{"compound": "monoclinic Ge2H12B2N2", "space_group": "P2_1/c, no. 14", "system": "at 3 GPa", "method": "LAK", "calculated band gap [eV]": 3.96}
{"compound": "monoclinic HfZr5C3N3", "space_group": "Cm, no. 8", "system": "-3.6% biaxial strain in the (001) plane", "method": "PET-MAD-S 1.6 (machine-learned potential)", "strain-induced change in total energy [meV atom⁻¹]": 51.36, "⟨σ_∥⟩ (tension positive) [GPa]": -19.51}